First-principles data

Task: estimate the r2SCAN result for an O atom (bonded to 1 In, 1 Ga and 1 Zn; 2.51 Å from the defect) at an O vacancy holding one H (charge -1; as H on metal; the missing O was bonded to 2 In, 1 Ga and 1 Zn; nearest metals Zn at 1.6 Å, Ga at 2.2 Å, In at 2.4 Å, Ga at 3.1 Å and In at 3.3 Å) in amorphous InGaZnO4 (remark: such values missed their lab check; a learned potential made the glass; metals trap two of the electrons, and in HSE06 such forms are almost never as stable as charge +1).
Answer: electric quadrupole coupling constant C_Q of the O-17 nucleus 2.75 MHz and ηQ 0.41